Calculated properties

Formula & Symmetry & Case & Functional & Remark & Result \\
\hline
solid Al(C9H18NO)(C7H13N)H2 (C9H18NO has SMILES CC1(C)CCCC(C)(C)N1[O-], C7H13N has SMILES C1CN2CCC1CC2) & - & molecular solid, space group: P21/m, formula units per primitive cell: 2 & rev-vdW-DF2 & - & crystal density 1.121 g/cm^3; lattice parameter along the unique axis 10.683 Å \\
monoclinic HfO2 & P21/c & interstitial Fe, charge +1, spin 3/2, about Ci symmetry, nucleus: O with 1 Fe at 2.04 Å and 3 Hf at 2.12 to 2.16 Å, 2.04 Å from the atom with the most spin, mean of 2 alike & PBEsol on HSE06 geometries & - & ¹⁷O Fermi contact term -12.2 MHz; uniaxial hyperfine constant b of the oxygen-17 nucleus (A∥ = a + 2b) -2.16 MHz; ¹⁷O nuclear quadrupole coupling e²Qq/h 1.61 MHz; site spin magnetisation (Voronoi-cell integration) 0.060 electrons \\
a-Si₃N₄ surface model with 4.3 NH₂ sites and 4.3 NH sites per nm² & - & etch step (*N)2SiF2 + HCl(g) → (*N)SiClF2 + *NH (HCl breaking the Si-N back bond; once the site has reacted with 1 HF), Si site with initial bond lengths Si-F 1.59, 1.61 Å and Si-N 1.73, 1.75 Å, breaking the 1.73 Å bond, 1.16 nm² cell & rev-vdW-DF2//r2SCAN+rVV10 & not checked against measurements; one patch of a glass that a learned potential made; one site of one small amorphous model; the surface is metastable, as it has a lower form & pre-reaction adsorption energy (negative = favorable) -0.34 eV \\
zinc blende AlN with Si on 18.8% of the cation sites and compensating vacancies on 6.25% of the cation sites & - & stress-free, one quasi-random Al36Si9N48 cell & HSE06 on r2SCAN+rVV10 geometries & not checked against measurements & energy relative to the wurtzite phase 68.9 meV per formula unit \\
amorphous In-Ga-Zn oxide (In:Ga:Zn = 1:3:2) & - & O atom (neighbours Ga at 1.86 Å (which has 3 O), Ga at 1.87 Å (4 O), Ga at 1.88 Å (4 O); 3.07 Å from the defect) at an O vacancy (charge +1; the missing O was bonded to 2 Ga and 1 Zn; nearest metals Ga at 1.6 Å, Zn at 1.9 Å, Ga at 2.5 Å, Ga at 3.0 Å and In at 3.5 Å) & HSE06 on r2SCAN geometries & not checked against measurements; a learned potential made the glass; it may ionize in a larger cell; this form is never the stable one in HSE06 & isotropic component of the ¹⁷O hyperfine tensor -76.3 MHz; smallest-magnitude principal component of the oxygen-17 hyperfine interaction -68.2 MHz; intermediate-magnitude ¹⁷O A-tensor principal component -68.5 MHz; principal value of A(¹⁷O) with the largest magnitude -92.3 MHz \\
hydrogen loss from EtCp on Mo(110) (EtCp_ad → cyclo[C(CHCH₃)CHCHCHCH]_ad + H_ad) & - & - & rev-vdW-DF2 & not checked against measurements & ΔE of reaction with adsorbates at infinite separation -0.65 eV \\
bare Ru(0001) & - & ordered monolayer of the thiol C12H26S (R-SH → RS* + ½ H2, R = dodecyl), 3.97 molecules per nm², 1 per cell & r2SCAN+rVV10 on rev-vdW-DF2 geometries & not checked against measurements & per-molecule reaction energy ΔEr (from the uncoated surface and gaseous reactant, ΔEr < 0 favorable) -3.30 eV; bare-surface work function Φ0 5.17 eV \\
Si(100)-(2×1) with one OH and one H coadsorbed on each dimer in a non-alternating arrangement along the row & - & surface Si atom (bonded to H and 2 Si, and to F of the adsorbate; 1.5 Å below the adsorbate-free surface's top heavy atom) beside reacted F2 (split into 2 × F (on Si)), at a coverage of 0.85/nm² & r2SCAN ΔSCF on r2SCAN+rVV10 geometries & other products may be lower & BE(Si 2p3/2) relative to E_vac of the surface prior to adsorption (single-line experimental calibration) 104.90 eV; Si 2p3/2 binding energy shift relative to the substrate peak 1.33 eV; initial-state term of ΔEB(Si 2p3/2) relative to the substrate line 0.66 eV; relaxation contribution to the Si 2p3/2 chemical shift with respect to the substrate peak 0.67 eV \\